Simulation summary

Formula & Space group & System & Method & Remark & Surface energy [J/m2] \\
\hline
(100) NiGa₃(NO₂)₄(NO₃)₁₆ surface & P1 & - & r2SCAN+rVV10 & may be polar & 0.28 \\
(112) Ta₅Ru₆Rh surface & Immm & - & r2SCAN meta-GGA & - & 2.68 \\
(100) Mg₁₆PS₁₅ surface & Fmm2 & - & r2SCAN meta-GGA & - & 0.76 \\
(110) TiVO₄ surface & C222₁ & - & r2SCAN+U & - & 0.90 \\
(10-10) 2H delafossite YCuO₂ surface & - & - & r2SCAN meta-GGA & - & 0.87 \\
(111) CuGa₅Se₈ surface & C2 & - & r2SCAN meta-GGA & may be polar & 0.48 \\
double perovskite Ba2MgWO6 & Fm-3m & (210) surface & r2SCAN+rVV10 & - & 1.47 \\
(10-10) SrPd₆As₄ surface & P-6m2 & - & r2SCAN meta-GGA & - & 0.75 \\
(201) CaPtAl surface & Pnma & - & r2SCAN meta-GGA & - & 1.08 \\
(001) SrLaScO₄ surface & Cmc2₁ & - & r2SCAN meta-GGA & - & 1.05 \\
(211) Hf₂InGa₂ surface & P4/mbm & - & r2SCAN meta-GGA & - & 1.33 \\
(102) LiCaSb surface & Pnma & - & r2SCAN+rVV10 & - & 0.84 \\
Ag2BeGeS4 & I-42m & (213) surface & r2SCAN meta-GGA & may be polar & 0.50 \\
(10-12) MoNiP₂ surface & P6₃/mmc & without spin polarization & r2SCAN meta-GGA & - & 1.73 \\
BaDyCuTe3 & Cmcm & (130) surface & r2SCAN meta-GGA & - & 0.36 \\
(01-12) trechmannite AgAsS₂ surface & - & - & r2SCAN meta-GGA & - & 0.22 \\
CsCl-type LiPd & Pm-3m & (100) surface & r2SCAN meta-GGA & - & 1.24 \\
(01-12) barium nickel tantalate surface & P-3m1 & - & r2SCAN meta-GGA & - & 1.02 \\
(110) PZT 50/50 surface & P4mm & - & r2SCAN meta-GGA & - & 0.94 \\
(001) Rh₇In₃ surface & P2₁/m & - & r2SCAN meta-GGA & - & 1.68 \\
Na2CdTe2 & Ibam & (010) surface & r2SCAN meta-GGA & - & 0.21 \\
(20-1) Zn₁₆PbSi₁₆Sb₃₁ surface & C2 & - & r2SCAN meta-GGA & - & 0.68 \\
Ba2SiTe4 & P21/m & (011) surface & r2SCAN meta-GGA & - & 0.21 \\
(001) MnPd₅Si surface & P4/mmm & - & r2SCAN meta-GGA & - & 1.59 \\